4H-SiC, Si–Al complex (Si(C)–Al(Si)), 4H polytype, charge 0, spin 1/2, on the quasi-cubic site of C and the quasi-cubic site of Si, about C3v symmetry, nucleus: C with 4 Si at 1.87 to 1.89 Å, 5.86 Å from the atom with the most spin, mean of 6 alike by DD-PBE0 on HSE06 geometries -> A_iso(¹³C) 2.04 MHz, dipolar ¹³C hyperfine coupling constant T (A∥ = a_iso + 2T) 0.56 MHz, N↑ − N↓ in the atom's Voronoi cell 0.005 electrons
C in Fd-3m, S on C's site next to S on C's site, charge +1, spin 1/2, about C2h symmetry, nucleus: C with 4 C at 1.54 to 1.58 Å, 2.62 Å from the atom with the most spin, mean of 4 alike by HSE06 hybrid DFT -> A_iso(¹³C) 7.87 MHz, dipolar ¹³C hyperfine coupling constant T (A∥ = a_iso + 2T) 0.54 MHz, N↑ − N↓ in the atom's Voronoi cell 0.002 electrons, s-projected spin magnetization within the atom's PAW sphere 0.001 electrons, local p-channel spin population (PAW-sphere projection) -0.001 electrons